At the r²SCAN+U+rVV10 level, KMgMnBr6 [P-31c, No. 163] shows a magnetic moment at the Mn site of 4.18 μ_B and a magnetic moment at the Br site of -0.06 μ_B.
At the r2SCAN meta-GGA level, NiPt4Cu [P4/mmm, No. 123] shows a magnetic moment at the Ni site of 1.09 μ_B and a magnetic moment at the Cu site of 0.03 μ_B.
According to r2SCAN meta-GGA, ScZr3Co8 [R3m, No. 160] has a magnetic moment at the Sc site of -0.35 μ_B.
According to r²SCAN+rVV10, C20H8CoN6S8 [P-1, No. 2] has a magnetic moment at the Co site of 1.03 μ_B.
According to r2SCAN meta-GGA, V2Ni8Pt [C2/m, No. 12] has a magnetic moment at the V site of -0.15 μ_B and a magnetic moment at the Pt site of 0.10 μ_B.
At the r²SCAN+rVV10 level, Ni2FeTe3 [P21/m, No. 11] shows a magnetic moment at the Fe site of 3.06 μ_B.
At the r2SCAN meta-GGA level, CrMnFe6 [R-3m, No. 166] shows a magnetic moment at the Cr site of -2.52 μ_B and a magnetic moment at the Mn site of 3.25 μ_B.
According to r²SCAN+rVV10, Na2U2HfSe6 [C2/m, No. 12] has a magnetic moment at the U site of 2.56 μ_B and a magnetic moment at the Hf site of 0.14 μ_B.
At the r2SCAN meta-GGA level, Ba2PuO2(PO4)2 [C2/m] shows a magnetic moment at the Pu site of 1.64 μ_B.
At the r²SCAN+rVV10 level, B2 NpTe shows a magnetic moment at the Np site of 4.26 μ_B and a magnetic moment at the Te site of -0.06 μ_B.
At the r²SCAN+U level, FeCrTeO6 [P42nm, No. 102] shows a magnetic moment at the Fe site of 4.01 μ_B and a magnetic moment at the Cr site of -2.40 μ_B.
At the r²SCAN+rVV10 level, CsTcBr6 [C2/m, No. 12] shows a magnetic moment at the Tc site of 1.93 μ_B.